DFT results

Crystal; Space group; Theory; Density [g/cc]; Average distance from each atom to its closest neighbor [angstrom]; a-axis length [angstrom]; c-axis lattice parameter [angstrom]; Average distance from the Rh site to its 6 nearest neighbors [angstrom]
rhombohedral V3RhGaTe8; #160; DFT-PBEsol; 7.241; 2.583; 7.576; 18.63; 2.714